Simulation summary

Compound & Case & Functional & Remark & Metastable triple donor level (+3/+2) above E_v [eV] \\
\hline
monoclinic HfO2 & F_i–C_O pair & DFT-r2SCAN & C_O–F_i(+3) can rearrange into a lower defect; C_O–F_i can rearrange into a lower defect & 2.04 \\